Simulation summary

Calculations on the (110) surface of Hf2MnIn in P4/mmm (4.4 Å film) with PBEsol yield a surface energy of 1.72 J/m2.
Calculations on the (11-20) surface of Sr2CuO2Br in R-3m (4.0 Å film) with r2SCAN+SOC (remark: doubtful: it includes the strain energy of another functional's geometry) yield a surface energy of 0.63 J/m2.